First-principles data

Task: estimate the r2SCAN result for ScWC₂ (R3̄m, rhombohedral).
Answer: magnetic moment 0.0 μB/atom

Task: estimate the r2SCAN+rVV10 result for CsBr₂Cl (R3m, rhombohedral).
Answer: magnetic moment 0.0 μB/atom

Q: What does r2SCAN+rVV10 give for SrPbGeSe4 (Ama2)?
A: The magnetic moment is 0.0 μB/atom.

Q: What does r2SCAN+rVV10 give for LaGa₂Al₂ (I4/mmm, tetragonal)?
A: The magnetic moment is 0.0 μB/atom.

Task: estimate the r2SCAN+rVV10 result for LiMg₂SbTe (P3m1, trigonal).
Answer: magnetic moment 0.0 μB/atom

Task: estimate the r2SCAN result for Sc6CrO12 (R-3).
Answer: magnetic moment 0.0 μB/atom

Task: estimate the r2SCAN result for Ba₂SrWO₆ (Fm3̄m, cubic).
Answer: magnetic moment 0.0 μB/atom

Q: What does rev-vdW-DF2 give for TaI₂ClF₆ (Cc, monoclinic)?
A: The magnetic moment is 0.0 μB/atom.

Q: What does r2SCAN give for LiBaIn₃ (I4̄m2, tetragonal)?
A: The magnetic moment is 0.0 μB/atom.

Q: What does HSE06 give for CuGaS₂ (Cm, monoclinic)?
A: The magnetic moment is 0.0 μB/atom.

Task: estimate the r2SCAN result for BeGa₂O₄ (R3̄, rhombohedral).
Answer: magnetic moment 0.0 μB/atom

Q: What does PBE give for Mg₂CoH₆ (Fm3̄m, cubic)?
A: The magnetic moment is 0.0 μB/atom.

Task: estimate the PBEsol result for ZrNbC (Pnma).
Answer: magnetic moment 0.0 μB/atom

Q: What does r2SCAN give for CsMgTaO₄ (Pna2₁, orthorhombic)?
A: The magnetic moment is 0.0 μB/atom.

Task: estimate the r2SCAN result for SrGa₃Ge (I4mm, tetragonal).
Answer: magnetic moment 0.0 μB/atom

Task: estimate the r2SCAN+rVV10 result for RbCuSe (P4/nmm, tetragonal).
Answer: magnetic moment 0.0 μB/atom

Task: estimate the HSE06 result for CdTeO₄ (P2/c, monoclinic).
Answer: magnetic moment 0.0 μB/atom

Task: estimate the r2SCAN+rVV10 result for LiBiTe₂ (R3̄m, rhombohedral).
Answer: magnetic moment 0.0 μB/atom

Task: estimate the r2SCAN result for ScTaO4 (I41md).
Answer: magnetic moment 0.0 μB/atom

Task: estimate the r2SCAN+rVV10 result for LiTaN₂ (P6₃/mmc, hexagonal).
Answer: magnetic moment 0.0 μB/atom

Q: What does r2SCAN+rVV10 give for PdP₄S₄ (P4₂/n, tetragonal)?
A: The magnetic moment is 0.0 μB/atom.

Q: What does r2SCAN+rVV10 give for HgPt₄Se₂S₃ (C2/c, monoclinic)?
A: The magnetic moment is 0.0 μB/atom.

Q: What does HSE06+D3 give for InAlTe₂ (R3m, rhombohedral)?
A: The magnetic moment is 0.0 μB/atom.

Q: What does HSE06 give for FrLaO2 (R3m)?
A: The magnetic moment is 0.0 μB/atom.

Task: estimate the r2SCAN result for Rb₂Cd₂O₃ (P2₁/c, monoclinic).
Answer: magnetic moment 0.0 μB/atom

Q: What does r2SCAN give for C (Fd-3m)?
A: The magnetic moment is 0.0 μB/atom.

Task: estimate the r2SCAN+rVV10 result for BaSrNH (P3m1).
Answer: magnetic moment 0.0 μB/atom

Q: What does r2SCAN+rVV10 give for Bi₄I₃Br (Cmc2₁, orthorhombic)?
A: The magnetic moment is 0.0 μB/atom.

Task: estimate the r2SCAN result for NbSbO4 (Pnna).
Answer: magnetic moment 0.0 μB/atom

Q: What does r2SCAN+rVV10 give for TlCl (Cmcm, orthorhombic)?
A: The magnetic moment is 0.0 μB/atom.

Q: What does r2SCAN give for Si₂As₆O₇ (R3̄, rhombohedral)?
A: The magnetic moment is 0.0 μB/atom.

Q: What does r2SCAN give for Li₄Ti₁₁B₆O₁₂ (P321, trigonal) (remark: the magnetic order is undecided)?
A: The magnetic moment is 0.0 μB/atom.